Calculated properties

| Compound | Symmetry | System | Method | Remark | Result |
|---|---|---|---|---|---|
| ZnAuPd | I4mm | - | PBEsol | - | DOS near E_F (about ±0.2 eV) 0.287 states/eV per atom; mean Fermi velocity ⟨v_F⟩ 9.094 10⁵ m/s; arithmetic mean of the Voigt and Reuss shear moduli 33.03 GPa; polycrystalline Young's modulus (Hill) 92.92 GPa; c11 202.6 GPa; c12 137.3 GPa |
| InMg2N | R-3m | - | r²SCAN | doubtful | Drude plasma frequency for light polarized along c 1.929 eV; out-of-plane (c-axis) ρλ product 73.29 10⁻¹⁶ Ω m² |
| RhIrLa | Imma | - | HSE06 | - | atomic volume 18.6 Å3/atom |
| HgLiCsSe2 | I-4m2 | - | PBEsol+D3(BJ) | - | harmonic mean of the directional hole effective masses 0.302 m0 |
| Ni2CuAgO4 | P-6m2 | - | optB88-vdW | - | DOS near E_F (about ±0.2 eV) 0.543 states/eV per atom; spin polarization around the Fermi energy 71.83 %; max. atomic spin moment m_s 0.706 μB |
| Hf3ScTi4As4 | I4mm | - | HSE06 | - | atomic volume 17.2 Å3/atom |
| FePd2Cu | P4/mmm | -1.5% uniaxial strain along [001] | optPBE-vdW | - | net magnetization 0.88 μ_B/atom |
| Cr3Si | Fm-3m | - | PBEsol+SOC | doubtful | net magnetization 0.46 μ_B/atom |
| PdWNbZr | Immm | +1% strain applied along the [010] axis | HSEsol | - | atomic volume 16.9 Å3/atom |
| ScAg2BO4 | I-4 | +2.4% [100]/[001] shear strain | HSE06 | - | theoretical band gap 2.36 eV |
| ZrZnCu4 | F-43m | - | r²SCAN | without LO-TO splitting | highest Γ-point phonon frequency 343 1/cm |
| Ag4Cl3Br | I-42m | - | PBEsol | - | theoretical band gap 1.00 eV |
| CaSrPI | R3m | - | r²SCAN | without LO-TO splitting | highest Γ-point phonon frequency 244 1/cm |
| PtZrHfSe6 | P3m1 | - | SCAN+rVV10 | - | atomic volume 24.0 Å3/atom |
| AgScSe2 | P-421m | - | r²SCAN | - | bulk modulus K 65 GPa |
| NiRbSe2 | I-4m2 | - | PBEsol+DMFT | - | largest local d moment surviving at long times in the paramagnet 0.119 μB; instantaneous d-shell moment (maximum over sites) 1.097 μB; quasiparticle mass renormalisation 1.183 |
| TaNbAu3 | Cmcm | - | HSE06 | - | atomic volume 17.3 Å3/atom |
| Mo2Co3Pt | P-6m2 | - | HSE06 | doubtful | lowest ω_opt(Γ) (< 0 if imaginary) -424.3 1/cm |
| H3OCl | R3m | - | r²SCAN+rVV10 | doubtful: it relaxed to a cell whose proportions differ from the given one's by over 8% | theoretical band gap 5.99 eV |
| ScZrN2 | R-3m | - | PBEsol | - | formation energy -2.04 eV atom⁻¹ |
| Pb3Mg2 | R-3m | - | PET-OMat-S (machine-learned potential) | - | formation energy -0.01 eV atom⁻¹ |
| AlS | R-3m | - | HSE06+D3(BJ) | - | lowest ω_opt(Γ) (< 0 if imaginary) 91.64 1/cm |
| Ti4PAsBi2 | P2/m | - | BEEF-vdW | - | DOS near E_F (about ±0.2 eV) 0.708 states/eV per atom |
| NaIrS2 | R-3m | - | PBEsol | - | formation energy -0.73 eV atom⁻¹ |